Calculations on Y on Hf's site next to interstitial Li in monoclinic HfO2 (P21/c) (charge 0) with r2SCAN meta-GGA (remark: such values missed their lab check) yield an initial-state shift in O 1s core-electron binding energy (ΔCEBE) from its perfect-crystal value, for a single atom 0.4 Å from the defect center of -0.10 eV, an initial-state shift in O 1s core-electron binding energy (ΔCEBE) from its perfect-crystal value, for a single atom 2.5 Å from the defect center of -0.05 eV, an initial-state shift in O 1s core-electron binding energy (ΔCEBE) from its perfect-crystal value, for a single atom 2.6 Å from the defect center of 0.08 eV, an initial-state shift in O 1s core-electron binding energy (ΔCEBE) from its perfect-crystal value, for a single atom 2.8 Å from the defect center of -0.09 eV, an initial-state shift in O 1s core-electron binding energy (ΔCEBE) from its perfect-crystal value, for a single atom 2.9 Å from the defect center of -0.23 eV and an initial-state shift in O 1s core-electron binding energy (ΔCEBE) from its perfect-crystal value, for a single atom 3.0 Å from the defect center of 0.20 eV.